DFT results

At the r2SCAN+rVV10 level, the reaction [C2H6N]* + MoCl5 → Cl* + [C2H6N]MoCl4 at a full inhibitor layer of (dimethylamino)trimethylsilane (bound by SiMe3(NMe2) + F* → C2H6N* + SiC3H9F; 2.5 per nm²) on amorphous HfO$_{2}$ surface with 6.7 F atoms per nm² (in-plane cell area 1.19 nm²) (remark: an unconfirmed saddle; one patch of a glass that a learned potential made; the slab has a lower form) shows a r‡(Mo–N) for the reacting atoms of 4.36 Å, a r‡(Cl–Hf) for the reacting atoms of 3.64 Å, a r‡(Mo–Cl) for the reacting atoms of 2.40 Å and a r‡(N–Hf) for the reacting atoms of 4.04 Å.

According to transition-state theory on r2SCAN+rVV10, tetrakis(dimethylamido)hafnium adsorbed on a full inhibitor layer of pentanenitrile (bound by BuCN → C5H8N* + ½ H2; 2.5 per nm²) on bare Ru(0001) (1.57 nm² cell) (remark: not checked against measurements; with estimated vibrations) has an Arrhenius E$_{a}$ for molecular desorption at 250 °C of 0.76 eV, a log10(ν$_{des}$ / s⁻¹) for desorption of the intact molecule at 250 °C of 19.1, a log10 of the molecular desorption rate constant in s⁻¹ at 150 °C of 10.1, a log10 of the molecular desorption rate constant in s⁻¹ at 250 °C of 11.8 and a log10 of the molecular desorption rate constant in s⁻¹ at 350 °C of 13.0.

According to transition-state theory on rev-vdW-DF2//r2SCAN+rVV10, H2 adsorbed on a full inhibitor layer of (dimethylamino)dimethyl(octyl)silane (bound by SiMe2(nOct)(NMe2) + H* → SiC10H23* + C2H7N; 0.7 per nm²) on model SiOCH: methylated a-SiO$_{2}$, 2.8 Si-CH$_{3}$ nm⁻², 1.4 OH nm⁻² (lateral cell area 1.45 nm², under 10 Pa of gas) (remark: r2SCAN+rVV10 missed its lab check on layers' densities and losses; one patch of a glass that a learned potential made; the slab may have a lower form) has a log10(equilibrium coverage) of the molecularly adsorbed species at 250 °C, as a fraction of sites and with reactions neglected of -7.8.

According to HSE06-D3(BJ)//r2SCAN+rVV10, the reaction [C2H3O2]* + MoO2(acac)2 → acac* + [C2H3O2]MoO2(acac)* (MoO2(acac)2 = bis(acetylacetonato)dioxomolybdenum) at a full inhibitor layer of acetic acid (bound by AcOH + OH* → C2H3O2* + H2O; 5.4 per nm²), less one molecule per cell, on amorphous Al$_{2}$O$_{3}$ with 7.2 OH/nm² (in-plane cell area 1.11 nm²) (remark: not checked against measurements; one patch of a glass that a learned potential made; the reference layer relaxed to a lower form; the slab has a lower form) has an energy of the adsorbed products relative to the separated reactants of 0.48 eV.

At the rev-vdW-DF2//r2SCAN+rVV10 level, the reaction HfCl4 → HfCl3* + Cl* at a full inhibitor layer of butanethiol (bound by BuSH → C4H9S* + ½ H2; 5.6 per nm²), less one molecule per cell, on bare Cu(110) (1.08 nm² cell) (remark: not checked against measurements; the inhibitors move aside, over an unknown barrier; the top may be a constrained point on the way into the layer) shows a saddle-point energy relative to the isolated reactants of 0.96 eV and a transition-state energy difference between the inhibited and uninhibited surfaces (inhibited − uninhibited, each at its best site) of 2.18 eV.

At the HSE06-D3(BJ)//r2SCAN+rVV10 level, tetrakis(dimethylamido)hafnium adsorbed on β-Si3N4(0001) with 6.0 Si-H and 6.0 NH per nm² (1.50 nm² cell) (remark: not checked against measurements) shows an adsorption energy of the intact molecule, negative when bound of -0.99 eV.

According to transition-state theory on r2SCAN+rVV10, H2O adsorbed on a full inhibitor layer of CF3COOH (bound by CF3COOH → C2OF3* + O* + ½ H2; 3.4 per nm²) on bare W(110) (1.48 nm² cell, gas at 10 Pa) (remark: this method missed its lab check on layers' densities and losses) has a log10(equilibrium coverage) of the molecularly adsorbed species at 250 °C, as a fraction of sites and with reactions neglected of -3.7.

At the transition-state theory on rev-vdW-DF2//r2SCAN+rVV10 level, the reaction [C2H4S2]H* + Ru(EtCp)2 → [C2H4S2]Ru(EtCp)* + EtCpH (Ru(EtCp)2 = bis(ethylcyclopentadienyl)ruthenium) at a full inhibitor layer of 1,2-ethanedithiol (bound by ethanedithiol → C2H5S2* + ½ H2; 3.4 per nm²) on bare TiN(100) surface (lateral cell area 1.78 nm², under 10 Pa of gas) (remark: not checked against measurements; an unconfirmed saddle; other bonds change too; the reference layer relaxed to a lower form; with estimated vibrations) shows an Arrhenius activation energy referenced to the adsorbed state at 250 °C of 2.32 eV, a log10(k/s⁻¹) from the adsorbed state at 250 °C of -8.9, a log10 of the back-reaction rate constant in s⁻¹ at 250 °C of 2.0 and a log10 of the reaction probability per surface collision at 250 °C of -20.6.

According to transition-state theory on r2SCAN+rVV10, the reaction Mo(CO)6 → Mo(CO)5* + CO* at a full inhibitor layer of HCOOH (bound by HCOOH → CHO2* + ½ H2; 7.2 per nm²), less one molecule per cell, on bare Mo(110) (1.54 nm² cell, gas at 10 Pa) (remark: not checked against measurements; from a constrained structure, not a true saddle; the inhibitors move aside, over an unknown barrier; the top may be a constrained point on the way into the layer; with estimated vibrations) has a log10 of the site-normalised net rate (s⁻¹) at 150 °C, parallel reactions not considered of -12.4, a log10 of the site-normalised net rate (s⁻¹) at 250 °C, parallel reactions not considered of -10.7 and a log10 of the site-normalised net rate (s⁻¹) at 350 °C, parallel reactions not considered of -9.6.